DFT results

At the DFT (PBE) level, ZrSi2O6 (C222) (+1% uniaxial deformation along [100]) shows a mean electron effective mass of 0.62 m_e.
At the EAM (force field) level, Ag3Cu4Al3 (P3m1) (+1.5% biaxial strain in the (0001) plane) shows an energy relative to the unstrained cell of 3.804 meV/atom and a mean in-plane stress, positive in tension of 2.614 GPa.